Simulation summary

H at an interstitial site in amorphous In-Ga-Zn oxide (In:Ga:Zn = 1:1:4 at. ratio), mean over sites / r²SCAN + transition-state theory (remark: a learned potential made the glass; not checked against measurements) / log10 of the proton hop rate (s⁻¹) to another O, lowest-barrier hop, charge state +1, 100 °C: 5.8 / log10 of the proton hop rate (s⁻¹) to another O, lowest-barrier hop, charge state +1, 250 °C: 7.8